Calculated properties

InCuHfSe3 (indium copper hafnium selenide) (space group Cmcm, #63), Zn-for-In substitution (Zn_In), 1 out of 6 / r2SCAN+rVV10 (remark: doubtful: it includes the strain energy of another functional's geometry) / substitution energy E_sub 1.31 eV